We ran rev-vdW-DF2//r2SCAN+rVV10 on the reaction O-H* + MoCl5 → O-MoCl4* + HCl at a full inhibitor layer of 1,2-ethanedithiol (bound by ethanedithiol + OH* → C2H5S2* + H2O; 2.7 per nm²) on amorphous Al₂O₃ with 7.2×10¹⁴ OH/cm² (1.11 nm² cell) (remark: not checked against measurements; an unconfirmed saddle; one patch of a glass that a learned potential made; the slab has a lower form) and found that its transition-state energy (relative to the separated reactants) is 0.53 eV and its shift of the transition-state energy by the inhibitor (inhibited less uninhibited surface, each at its best site) is 1.54 eV.

We ran rev-vdW-DF2//r2SCAN+rVV10 on the reaction Ru(acac)2(CO)2 → C12H13O6Ru* + H* (by C-H scission; Ru(acac)2(CO)2 = bis(acetylacetonato)dicarbonylruthenium) on bare Cu(111) (1.48 nm² cell) (remark: r2SCAN+rVV10 missed its lab check on barriers) and found that its transition-state energy (relative to the separated reactants) is 0.48 eV.

We ran HSE06-D3(BJ)//r2SCAN+rVV10 on the reaction O-[C3H9Si]* + Ru(EtCp)2 → O-Ru(EtCp)* + [C3H9Si]EtCp (Ru(EtCp)2 = bis(ethylcyclopentadienyl)ruthenium) at a full inhibitor layer of (dimethylamino)trimethylsilane (bound by SiMe3(NMe2) + H* → SiC3H9* + C2H7N; 2.8 per nm²), less one molecule per cell, on wurtzite CoO(0001) with 5.7 bridging OH per nm² (a model of native cobalt oxide) (1.40 nm² cell) (remark: not checked against measurements; a higher saddle may lie on the way; from a constrained structure, not a true saddle) and found that its transition-state energy (relative to the separated reactants) is 3.51 eV and its activation barrier (from the adsorbed state) is 4.57 eV.

We ran r2SCAN+rVV10 on the reaction [C6H6N]* + Si(OH)(OtBu)3 → OH* + [C6H6N]Si(OtBu)3* (Si(OH)(OtBu)3 = tris(tert-butoxy)(hydroxy)silane) at a full inhibitor layer of aniline (bound by aniline → C6H6N* + ½ H2; 2.6 per nm²) on bare molybdenum(110) (1.54 nm² cell) (remark: not checked against measurements) and found that its transition-state energy (relative to the separated reactants) is 1.56 eV, its activation barrier (from the adsorbed state) is 2.56 eV and its reaction energy (from the separated reactants to the adsorbed products) is 0.19 eV.

We ran rev-vdW-DF2//r2SCAN+rVV10 on the reaction N-H* + MoOCl4 → N-MoOCl3* + HCl on TiN(111) slab with NH groups filling all the positions that would continue the N sublattice (0.93 nm² cell) (remark: r2SCAN+rVV10 missed its lab check on barriers; its electronic state is in doubt; the path was followed in a higher electronic state; the saddle may be that of another motion) and found that its transition-state energy (relative to the separated reactants) is -0.18 eV.

When the reaction Mo(CO)6 → Mo(CO)6* (between the inhibitors) at a full inhibitor layer of (dimethylamino)dimethyl(octyl)silane (bound by SiMe2(nOct)(NMe2) → SiC11H26N* + CH3*; 1.3 per nm²) on bare tungsten(110) (1.48 nm² cell) is calculated with rev-vdW-DF2//r2SCAN+rVV10 (remark: not checked against measurements; the inhibitors move aside, over an unknown barrier; the top may be a constrained point on the way into the layer), the transition-state energy (relative to the separated reactants) is 0.08 eV and the activation barrier (from the adsorbed state) is 0.64 eV.

When the reaction O-H* + Si(nPr)Cl3 → O-Si(nPr)Cl2* + HCl (Si(nPr)Cl3 = trichloro(propyl)silane) on amorphous HfO₂ with 6.7×10¹⁴ OH/cm² (1.19 nm² cell) is calculated with r2SCAN+rVV10 (remark: this method missed its lab check on barriers; a higher saddle may lie on the way; one patch of a glass that a learned potential made; other bonds change too; the saddle may be that of another motion), the transition-state energy (relative to the separated reactants) is -0.53 eV and the largest barrier from a minimum on the path itself is 0.87 eV.

We ran rev-vdW-DF2//r2SCAN+rVV10 on the reaction O-H* + Ru(EtCp)2 → O-Ru(EtCp)* + EtCpH (Ru(EtCp)2 = bis(ethylcyclopentadienyl)ruthenium) at a full inhibitor layer of bis(dimethylamino)dimethylsilane (bound by SiMe2(NMe2)2 + H* → SiC4H12N* + C2H7N; 1.9 per nm²), less one molecule per cell, on native-oxide model for ruthenium consisting of a disordered RuO₂ layer on Ru(0001) with 3.8 OH per square nanometre (1.57 nm² cell) (remark: not checked against measurements; its electronic state is in doubt; one patch of a glass that a learned potential made) and found that its transition-state energy (relative to the separated reactants) is 0.87 eV, its activation barrier (from the adsorbed state) is 1.71 eV, its shift of the transition-state energy by the inhibitor (inhibited less uninhibited surface, each at its best site) is 0.41 eV, its reaction energy (from the separated reactants to the adsorbed products) is 0.54 eV and its reaction energy (from the separated reactants to the separated products) is 0.49 eV.

We ran r2SCAN+rVV10 on the reaction HfCp2Me2 → C12H15Hf* + H* (by C-H scission; HfCp2Me2 = bis(cyclopentadienyl)dimethylhafnium) at a full inhibitor layer of trimethoxy(propyl)silane (bound by Si(nPr)(OMe)3 → SiC6H15O3* + ½ H2; 1.9 per nm²) on bare ruthenium(0001) (1.57 nm² cell) (remark: not checked against measurements; an unconfirmed saddle; the inhibitors move aside, over an unknown barrier) and found that its transition-state energy (relative to the separated reactants) is 0.44 eV, its activation barrier (from the adsorbed state) is 1.13 eV and its shift of the transition-state energy by the inhibitor (inhibited less uninhibited surface, each at its best site) is 1.83 eV.

We ran rev-vdW-DF2//r2SCAN+rVV10 on the reaction O-[C3H9Si]* + GaMe3 → O-GaMe2* + [C3H9Si]Me (GaMe3 = trimethylgallium) at a full inhibitor layer of (dimethylamino)trimethylsilane (bound by SiMe3(NMe2) + H* → SiC3H9* + C2H7N; 2.8 per nm²), less one molecule per cell, on amorphous SiO₂ with 4.1×10¹⁴ OH/cm² (1.45 nm² cell) (remark: not checked against measurements; one patch of a glass that a learned potential made; the slab has a lower form) and found that its transition-state energy (relative to the separated reactants) is 1.72 eV and its activation barrier (from the adsorbed state) is 2.20 eV.

When the reaction RuCp2 → Ru(C5H5)* + C5H5* (RuCp2 = bis(cyclopentadienyl)ruthenium) on amorphous MoO₃ with 4.1 × 10¹⁴ OH/cm² (model of Mo native oxide) (1.46 nm² cell) is calculated with HSE06-D3(BJ)//r2SCAN+rVV10 (remark: r2SCAN+rVV10 missed its lab check on barriers; a higher saddle may lie on the way; a lower path may exist; its electronic state is in doubt; one patch of a glass that a learned potential made; the path was followed in a higher electronic state; the saddle covers only part of the step), the transition-state energy (relative to the separated reactants) is 2.20 eV.

We ran optB88-vdW//r2SCAN+rVV10 on the reaction O-H* + MoCl5 → O-MoCl4* + HCl at a full inhibitor layer of butanal (bound by butanal + H* → C4H9O*; 3.0 per nm²), less one molecule per cell, on hydroxylated m-ZrO₂(-111), bridging OH coverage 4.5 nm⁻² (1.33 nm² cell) (remark: not checked against measurements) and found that its transition-state energy (relative to the separated reactants) is -0.99 eV, its activation barrier (from the adsorbed state) is 0.64 eV, its shift of the transition-state energy by the inhibitor (inhibited less uninhibited surface, each at its best site) is 0.88 eV, its reaction energy (from the separated reactants to the adsorbed products) is -1.89 eV and its reaction energy (from the separated reactants to the separated products) is -1.53 eV.